[HSE06-D3(BJ)//r²SCAN+rVV10 with a ωB97M-V cluster correction] α-cristobalite SiO2(101) with 4.9 single silanols per nm², etch step (*CH2)(*O)2SiF + H2O(g) → (*CH2)(*O)SiF(OH) + *OH (H2O breaking the Si-O back bond; CH2 in place of one of the site's O neighbours), 1.63 nm² cell (remark: not checked against measurements): E_ads of the reactant (negative if bound) = -0.62 eV, reaction energy ΔEr (product relative to isolated reactants) = -0.01 eV
[RPBE//r²SCAN+rVV10] Si(100)-(2×1), with one Cl on each dimer atom, etch step (*O)2(*SiCl)SiCl + HCl(g) → (*O)2SiCl2 + *SiHCl (HCl breaking the Si-Si dimer bond; O inserted in two of its back bonds), 1.18 nm² cell (remark: not checked against measurements): reactant adsorption energy before reaction (negative means binding) = 0.04 eV, ΔE from the separated reactants to the product = 0.31 eV